Q: What does DFT (LDA) give for Ni<sub>2</sub>PdRuGe<sub>4</sub> in Pm?
A: The density ρ is 9.207 g/cm^3, the mean nearest-neighbour distance is 2.368 Å, the lattice constant a is 5.548 Å, the b lattice parameter is 3.220 Å, the lattice constant c is 6.213 Å and the cell angle beta (conventional cell) is 90.64 deg.

Q: What does DFT-PBEsol give for Sr2TiPbO6 in Fm-3m?
A: The theoretical minimum direct band gap is 2.002 eV.

Task: estimate the DFT-r2SCAN result for ordered Cu<sub>3</sub>Sb<sub>1.5</sub>As<sub>0.5</sub> in R-3m.
Answer: E<sub>f</sub> 0.21 eV/atom

Q: What does MACE-MPA-0+D3(BJ) (machine-learned potential) give for Al3GaS6 in R3?
A: The C44 is 35.87 GPa, the ν<sub>H</sub> is 0.316, the v<sub>L</sub> (polycrystal) is 6.987 km/s, the aggregate shear-wave velocity V<sub>S</sub> is 3.623 km/s and the Debye temperature derived from elastic moduli is 466.5 K.

Q: What does PBE+D4+U give for InCuCs<sub>2</sub>Cl<sub>6</sub> in Fm-3m?
A: The theoretical bandgap energy is 0.86 eV.

Task: estimate the HSE06@PBE result for an isolated sheet of platinum(IV) selenide (constrained to the PtS<sub>2</sub> lattice).
Answer: ionization potential (IP) 5.62 eV

Task: estimate the DFT (LDA) result for zirconium orthosilicate in Pmma (constrained to the TiSiO<sub>4</sub> lattice).
Answer: theoretical minimum direct band gap 4.585 eV

Experimentally, CdTe (F-43m) has a band gap of 1.45 eV (298 K).
Q: What does RPBE give for cadmium(II) telluride in P6<sub>3</sub>/mmc?
A: The theoretical bandgap energy is 0.00 eV.